KNaTeO3 (space group P-3)
functional: r²SCAN with the gap of HSE06, with independent particles
film's extinction coefficient k at 532 nm: 0.00
film's refractive index n at 532 nm: 1.80

RhPd3Sb8 (space group P2/m)
functional: r²SCAN+rVV10
net magnetic moment: 0.00 μB/atom

sodium orthostannate (Na4SnO4) (space group P-1, No. 2), (01-1) facet
functional: r²SCAN
surface energy: 0.60 J/m2

chalcopyrite silver aluminum telluride
functional: Boltzmann equation in the hybrid HSE06
share of the lattice thermal conductivity that is tunnelling between modes at 300 K by the Boltzmann equation in HSE06: 4.00 %
ratio of the best direction's lattice thermal conductivity to the worst's at 300 K by the Boltzmann equation in HSE06: 1.07
lattice thermal conductivity in its worst direction at 300 K by the Boltzmann equation in HSE06: 1.87 W/(m K)
mean width of the phonons, as a share of their frequency, at 300 K by the Boltzmann equation in HSE06: 2.20 %
mean lattice thermal conductivity in HSE06 at 300 K: 1.96 W/(m K)

KNb6Se8 (space group P-6, No. 174)
functional: r²SCAN
phonon-limited resistivity at 300 K: 304.4 μΩ cm

Ba2Cu2O3 (space group C2/m, No. 12)
functional: DD-r²SCANH with spin-orbit coupling
excess of the least direct gap over the band gap by DD-r2SCANH: 0.07 eV

hexagonal lithium antimonide, carriers: electrons
functional: PBEsol, with the gap widened to HSE06's
electronic permittivity with the gap widened to HSE06's: 7.5
static permittivity with the gap widened to HSE06's: 11.9

α-BaCu2S2, (111) facet
functional: r²SCAN
surface energy: 0.60 J/m2